Calculated properties

crystal, theory, log10 of the telegraph noise in µV
F on a 3-fold site neighboring Y in a 2 nm HfO2 film over a 1.4 nm SiO2 interfacial layer with a +0.2 V dipole layer, HSE06 trap levels in a Markov noise model with charge-sheet steps, 1.95